Simulation summary

Calculations on HgCdBeSe₃(112̄0) surface (space group P3m1) (8.1 Å film) with LDA yield an ionization potential of 5.89 eV. With r2SCAN, we obtain for CoIn₂Na₃O₆(010) surface (space group C2/m) (9.4 Å film) an ionization potential of 4.09 eV. Calculations on the (11-20) surface of InAlO3 (space group R3c) (5.2 Å film) with vdW-DF yield an ionization potential of 6.51 eV. Calculations on In₄P₂AsSb(010) surface (space group Cm) (4.4 Å film) with PBE yield an ionization potential of 5.14 eV. Calculations on Sn₂CaMg₂S₅(100) surface (space group I4/mmm) (8.0 Å film) with PBE yield an ionization potential of 4.68 eV. With PBEsol, we obtain for the (110) surface of zinc-blende SiGe (space group F-43m) (9.8 Å film, hydrogen-capped) an ionization potential of 4.47 eV. Calculations on Sr₂OS(112̄0) surface (space group R3̄m) (5.9 Å film) with PBE yield an ionization potential of 3.33 eV. Calculations on Al₃In₂AsSb₄(112̄0) surface (space group R3m) (8.9 Å film) with PBE yield an ionization potential of 4.83 eV. With PBEsol, we obtain for YBiO₂Te(100) surface (space group I4mm) (3.9 Å film) an ionization potential of 4.50 eV. With PBEsol, we obtain for InGaAsSb(112̄0) surface (space group R3m) (6.5 Å film) an ionization potential of 4.78 eV. With PBE+D4, we obtain for CdCaF₄(112̄0) surface (space group R3̄m) (3.8 Å film) an ionization potential of 7.49 eV. With PBE, we obtain for a 2D sheet of ReLi₂Cl₆ an ionization potential of 6.56 eV. Calculations on a sheet of ZrSn3S8 (space group P2/m) (2 layers) with r²SCAN+D3(BJ) yield an ionization potential of 6.96 eV. Calculations on a 2D sheet of BiSbSeTe₂ (space group C2/m) (2 layers) with rev-vdW-DF2 yield an ionization potential of 5.16 eV. With revPBE, we obtain for InBP₂(112̄0) surface (space group R3m) (9.1 Å film) an ionization potential of 4.64 eV. Calculations on a sheet of Sn3GeSe4 (space group Cm) (1 layer) with PBE (remark: doubtful) yield an ionization potential of 3.83 eV. Calculations on wurtzite indium monoarsenide(101̄0) surface (space group P6₃mc) (14.9 Å film) with LDA yield an ionization potential of 4.93 eV. Measurements on InAs (F-43m) find an ionisation energy of 5.3 eV (photoemission threshold). Calculations on ZnCd₃Se₄(112̄0) surface (space group P3m1) (8.4 Å film) with PBEsol yield an ionization potential of 5.84 eV. Calculations on Ga₂InP₃(010) surface (space group Imm2) (5.9 Å film) with HSE06@PBE yield an ionization potential of 5.76 eV. With rev-vdW-DF2, we obtain for a 2D sheet of TlGeF₃ (space group P2₁/m) (2 layers) an ionization potential of 6.10 eV. With PBE, we obtain for the (11-20) surface of Al3P2As (space group P3m1) (3.9 Å film) an ionization potential of 5.91 eV. With r²SCAN+D4, we obtain for a 2D sheet of BiSbTe₃ (space group R3̄m) (1 layer) (remark: doubtful) an ionization potential of 5.27 eV. With r2SCAN, we obtain for HfSi₂C₃(110) surface (space group Cmc2₁) (14.9 Å film) an ionization potential of 3.79 eV. Calculations on Mg₅S₃Se₂(112̄0) surface (space group R3m) (6.2 Å film) with PBE+D3(BJ) yield an ionization potential of 5.90 eV.